[PBEsol+D3(BJ)] InS (P63/mmc, no. 194), freestanding sheet, layer count 2: EA = 4.7 eV
[MACE-MPA-0 (machine-learned potential)] Ba2GeSe2S2 (P21/m, no. 11): volume per atom = 31 Å^3/atom
[HSE06@PBE] orthorhombic ZnSiN2 (Pna21, no. 33): calculated minimum vertical band gap = 4.973 eV
[PET-OMat-S (machine-learned potential)] WTaSi4 (Cmmm, no. 65), neutral Ta-on-W antisite (Ta_W), 36-atom supercell, referenced to the pure elements: defect formation energy = -0.3 eV
[PBEsol] GaSb (P3m1), neutral Ga vacancy, 36-atom cell, Ga-rich (remark: doubtful: it includes the strain energy of another functional's geometry): defect formation energy = 1.9 eV
[PBEsol] GeSn3Si2N8 (Pm): volume per atom = 14 Å^3/atom
[rVV10] ordered Si0.5Ge0.125Sn0.375 (Cm, no. 8), As incorporated on the Ge sublattice (As_Ge), 1 in every 4 substituted (remark: doubtful: it includes the strain energy of another functional's geometry): substitution energy = 0.4 eV
[PBE] TiSi (Cmmm, no. 65), (100) facet, slab thickness = 9.1 Å: E_surf = 1.6 J m⁻²
[PBE] Ba2TiO4 (I4/mmm), neutral Ba vacancy, 35-atom cell, from the pure elements: defect formation energy = 7.3 eV
[PET-MAD-S 1.6 (machine-learned potential)] CdI2-type HfS2, freestanding sheet, 1-layer (remark: doubtful: it includes the strain energy of another functional's geometry): E_f = -1.8 eV atom⁻¹
[r²SCAN] Al2InScO6 (P-3m1, no. 164): lattice parameter along the a axis = 3.240 Å, unit-cell parameter c = 11.70 Å
[PBEsol] Sr2Pd2In (C2/c): E_f = -0.6 eV atom⁻¹